Computed values

* tetragonal cesium thallium zinc fluoride CsTl₂ZnF₅ (#140): HSE06 hybrid DFT computed band gap 4.23 eV
* ZrTi4Fe5 (P4/mmm): r2SCAN meta-GGA energy of formation -0.15 eV per atom
* tetragonal rubidium sodium gold fluoride Rb₂NaAuF₆ (#87): r2SCAN meta-GGA mean Bader basin volume (Rb) 24.9 Å³, mean Bader basin volume (Na) 7.8 Å³, mean Bader basin volume (Au) 16.3 Å³, mean Bader basin volume (F) 15.6 Å³
* orthorhombic intermetallic Sc₄Cu₃Au (#47): r2SCAN meta-GGA reflectance (450 nm) 29 %, reflectance (550 nm) 36 %, reflectance (633 nm) 48 %, reflectance (650 nm) 51 %
* NiCu2Zn2 (Cmmm): r2SCAN meta-GGA states at the Fermi level 0.26 per eV per atom
* monoclinic Fe₂Ba₂Ge₂N (#12): r2SCAN meta-GGA volume 22.4 Å³ per atom
* orthorhombic MgSrBaAsP (#36): r²SCAN+rVV10 mean electron mass 0.40 electron masses
* hexagonal intermetallic Y₃Mg₃Ir₂Ga (#189): r2SCAN meta-GGA energy of formation -0.61 eV per atom
* monoclinic potassium silver fluoride KAg₂F₄ (#15): r2SCAN meta-GGA net moment 0.00 μB per atom
* tetragonal palladium tin germanide Pd₇SnGe₂ (#139): r2SCAN meta-GGA absorption of a small sphere in water (400 to 700 nm) 19 μm²/μm³, absorption of a small sphere in water (700 to 1350 nm) 5.7 μm²/μm³
* monoclinic Be₂Si₂As₃P (#5): r2SCAN meta-GGA field gradient Vzz (P) -6.78 ×10²¹ V/m², field gradient's asymmetry (P) 0.79
* monoclinic sodium tin arsenide Na₅SnAs₃ (#14): r2SCAN meta-GGA distance to the next valence band 0.00 eV
* rhombohedral NiFe₃Sb₂P₆O₂₄ (#146): r²SCAN+U field gradient Vzz (Ni) 0.73 ×10²¹ V/m², field gradient's asymmetry (Ni) 0.00, quadrupole coupling size (Ni) 2.86 MHz, highest NQR line (Ni) 1.43 MHz
* Ba10LaBi9O30 (P-1): r2SCAN meta-GGA computed band gap with spin-orbit coupling 0.68 eV
* Ti2TcRu (Fm-3m): r2SCAN meta-GGA mean Bader charge (Ti) 1.36 e, mean Bader charge (Tc) -1.18 e, mean Bader charge (Ru) -1.54 e
* tetragonal intermetallic Ba₂PdAu (#123): r2SCAN meta-GGA resistivity times mean free path along worst axis 24.3 ×10⁻¹⁶ Ω m²